Calculated properties

At the PBEsol level, RbKPb₂S₃ (space group Cm) shows an average high-frequency dielectric constant of 6.363 and an isotropically averaged refractive index n(λ → ∞) of 2.523.

At the PBEsol level, SrCuYSe₃ (space group P2₁/m) (remark: doubtful) shows an average high-frequency dielectric constant of 7.548, a lattice thermal conductivity at 300 K, averaged over x, y and z of 2.079 W/(m·K), a lattice thermal conductivity (κxx + κyy + κzz)/3 at 300 K with one isotope per element of 2.094 W/(m·K) and an isotropically averaged refractive index n(λ → ∞) of 2.747.

At the PBEsol level, NaSrBi (space group F4̄3m) (remark: doubtful) shows an average high-frequency dielectric constant of 7.911, a lattice thermal conductivity at 300 K, averaged over x, y and z of 2.663 W/(m·K), a lattice thermal conductivity (κxx + κyy + κzz)/3 at 300 K with one isotope per element of 2.665 W/(m·K) and an isotropically averaged refractive index n(λ → ∞) of 2.813.

At the r2SCAN level, Ba₅N₂S₂ (space group C2/m) (remark: doubtful) shows an average high-frequency dielectric constant of 5.889 and an isotropically averaged refractive index n(λ → ∞) of 2.427.

According to PBEsol, LiTiPdTl (space group F4̄3m) (remark: doubtful) has an average high-frequency dielectric constant of 26.33, a lattice thermal conductivity at 300 K, averaged over x, y and z of 6.041 W/(m·K), a lattice thermal conductivity (κxx + κyy + κzz)/3 at 300 K with one isotope per element of 6.146 W/(m·K) and an isotropically averaged refractive index n(λ → ∞) of 5.132.

According to r2SCAN, RbAuF4 (space group Immm) has an average high-frequency dielectric constant of 2.458 and an isotropically averaged refractive index n(λ → ∞) of 1.568.

At the PBEsol level, Cu3Sc2AlO6 (space group C2/m) shows an average high-frequency dielectric constant of 6.046 and an isotropically averaged refractive index n(λ → ∞) of 2.459.

At the PBEsol level, Be₃ZnTe₄ (space group P4̄3m) shows an average high-frequency dielectric constant of 7.904, an isotropically averaged refractive index n(λ → ∞) of 2.811 and an optical birefringence (extraordinary minus ordinary) of 0.000.

According to r2SCAN, CaSiP₂ (space group I4̄2d) has an average high-frequency dielectric constant of 8.641 and an isotropically averaged refractive index n(λ → ∞) of 2.939.

At the PBEsol level, PbCdSe₂ (space group R3m) (remark: doubtful) shows an average high-frequency dielectric constant of 8.323 and an isotropically averaged refractive index n(λ → ∞) of 2.885.

At the AK13 level, ScAsO₄ (space group Cmmm) shows an average high-frequency dielectric constant of 4.282 and an isotropically averaged refractive index n(λ → ∞) of 2.069.

According to r2SCAN, CdIn₂PbO₆ (space group R3) (remark: doubtful) has an average high-frequency dielectric constant of 5.277 and an isotropically averaged refractive index n(λ → ∞) of 2.297.

According to PBEsol, HgZn₃Te₄ (space group Cm) (remark: doubtful) has an average high-frequency dielectric constant of 10.12 and an isotropically averaged refractive index n(λ → ∞) of 3.181.

According to AK13, BaCaOS (space group P6₃mc) has an average high-frequency dielectric constant of 3.306, an isotropically averaged refractive index n(λ → ∞) of 1.818 and an optical birefringence (extraordinary minus ordinary) of -0.005.

At the PBEsol level, K3OI (space group Pm-3m) (remark: doubtful) shows an average high-frequency dielectric constant of 3.334 and an isotropically averaged refractive index n(λ → ∞) of 1.826.

At the PBEsol level, Zn₆SeTe₅ (space group R3) (remark: doubtful) shows an average high-frequency dielectric constant of 8.617 and an isotropically averaged refractive index n(λ → ∞) of 2.935.

At the r2SCAN level, Sb₆WO₁₂ (space group R3̄) shows an average high-frequency dielectric constant of 4.689, an isotropically averaged refractive index n(λ → ∞) of 2.166 and an optical birefringence (extraordinary minus ordinary) of 0.165.

According to r2SCAN, Ca₂Y₂AgAuTe₆ (space group Amm2) (+2% biaxial strain in the (001) plane, other dimensions held) (remark: doubtful) has an average high-frequency dielectric constant of 8.655 and an isotropically averaged refractive index n(λ → ∞) of 2.942.

According to AM05, CdHfF₆ (space group Fm3̄m) has an average high-frequency dielectric constant of 2.078, an isotropically averaged refractive index n(λ → ∞) of 1.442 and an optical birefringence (extraordinary minus ordinary) of 0.000.

According to GAM, LiSrAs (space group P4/nmm) (remark: doubtful) has an average high-frequency dielectric constant of 11.45 and an isotropically averaged refractive index n(λ → ∞) of 3.383.

At the r2SCAN+D3(BJ) level, KSc2NbO6 (space group R3) (on the lattice of KLu2NbO6) shows an average high-frequency dielectric constant of 4.141, an isotropically averaged refractive index n(λ → ∞) of 2.035 and an optical birefringence (extraordinary minus ordinary) of -0.079.

According to r2SCAN, Mg₃ZnS₄ (space group P4̄3m) has an average high-frequency dielectric constant of 4.130, an isotropically averaged refractive index n(λ → ∞) of 2.032 and an optical birefringence (extraordinary minus ordinary) of 0.000.

At the PBEsol level, SrCd₂H₆ (space group P3̄1m) shows an average high-frequency dielectric constant of 5.602 and an isotropically averaged refractive index n(λ → ∞) of 2.367.

According to r2SCAN, BaScGeF (space group P4/nmm) (remark: doubtful) has an average high-frequency dielectric constant of 8.008 and an isotropically averaged refractive index n(λ → ∞) of 2.830.

According to PBEsol, FrTl₂Cl₃ (space group I4/mmm) has an average high-frequency dielectric constant of 3.663, an isotropically averaged refractive index n(λ → ∞) of 1.914 and an optical birefringence (extraordinary minus ordinary) of 0.023.

At the r2SCAN+D3(BJ) level, RbLi2BiBr3Cl3 (space group P1) (+0.5% biaxial strain in the (100) plane) shows an average high-frequency dielectric constant of 2.914 and an isotropically averaged refractive index n(λ → ∞) of 1.707.

At the PBEsol level, MgCdHgZnSe₄ (space group Pm) (remark: doubtful) shows an average high-frequency dielectric constant of 7.976 and an isotropically averaged refractive index n(λ → ∞) of 2.824.

At the PBEsol level, Ca₂HgZnSe₄ (space group R3m) (remark: doubtful) shows an average high-frequency dielectric constant of 6.898 and an isotropically averaged refractive index n(λ → ∞) of 2.626.

According to PBEsol, BeCdSeTe (space group Pmm2) (remark: doubtful) has an average high-frequency dielectric constant of 7.932 and an isotropically averaged refractive index n(λ → ∞) of 2.816.

At the LDA level, Mg2SnZnO4 (space group Pmm2) shows an average high-frequency dielectric constant of 5.858 and an isotropically averaged refractive index n(λ → ∞) of 2.420.

At the SOGGA level, SrCu₂SiS₄ (space group I4̄2m) (+1.2% biaxial strain in the (001) plane) (remark: doubtful) shows an average high-frequency dielectric constant of 7.322 and an isotropically averaged refractive index n(λ → ∞) of 2.706.

According to PBEsol, Ga2BP3 (space group I-4m2) (remark: doubtful) has an average high-frequency dielectric constant of 11.21 and an isotropically averaged refractive index n(λ → ∞) of 3.348.